Computed values

formula  symmetry  system  method  result
Zn3(TeO3)2Cl2  No. 12  -  r2SCAN+rVV10  volume 17.0 Å³/atom
barium strontium iron oxide BaSr2FeO5  No. 71  -  r²SCAN  formation energy -2.55 eV/atom
magnesium sulfide MgS  No. 160  (11-20) face, outermost layer MgS, subsurface MgS, from the bulk band edges  r²SCAN  ionization energy 6.83 eV
Zn3Sb4O6F6 (100)  No. 217  outermost layer a half-occupied layer of O2F2, subsurface 2 Sb, from the bulk band edges  HSE  electron affinity 3.43 eV